DFT results

CaMg4S5 (C2/m) | r2SCAN meta-GGA | rms vibrational amplitude of Ca in the a direction at 298 K: 0.085 Å | b-axis RMS displacement of Ca at 298 K: 0.082 Å | √⟨u_c²⟩ of Ca at 298 K: 0.084 Å | rms vibrational amplitude of Mg in the a direction at 298 K: 0.097 Å | b-axis RMS displacement of Mg at 298 K: 0.098 Å | √⟨u_c²⟩ of Mg at 298 K: 0.098 Å